{"formula": "zero-bias (short-circuit) wurtzite Al₀.₆₇Sc₀.₃₃N(0001) capacitor with two SrO-terminated SrNbO₃(001) contacts", "case": "8 cation planes thick, ordered alloy with zigzag chains of the rarer cation, cubic perovskite SrNbO3 strained to fit the film, abrupt single-domain model", "xc": "r2SCAN+rVV10", "remark": "not checked against measurements; an electrode reconstructed; carriers spilled into the film in r2SCAN+rVV10, so barriers and fields reflect a pinned band edge, not the interface", "out-of-plane polarization in the film's middle as a share of the bulk's [%]": 77}
{"formula": "V_O–2H complex near the interface of a-Al₂O₃ on a-InGa₃Zn₂O₈", "case": "0.4 Å deep in a-Al₂O₃, measured from interface 2", "xc": "HISS", "remark": "one site in one model; a nearby site is lower; a lower state of another sort isn't counted; includes a wider rearrangement of the stack; not checked against measurements", "binding energy (positive if bound) relative to 2 free H atoms (charge 0 before and after) [eV]": 5.26}